First-principles data

a bilayer of boron phosphide on WSSe (Se-W-S from the bottom) with its upper layer shifted 1/6 of the cell's long diagonal from AbA Ac stacking (sites lettered from the bottom, anions in capitals, strained to a common lattice, AbA Ba is at 1/3) was studied in r2SCAN+rVV10 (remark: not checked against measurements), where its relative stacking energy (reference: AbA Ba) equals 12.66 meV per unit cell, its vdW gap d_vdW (atomic plane to atomic plane) equals 3.647 Å and its potential step ΔV (upper minus lower vacuum) equals -637.5 mV.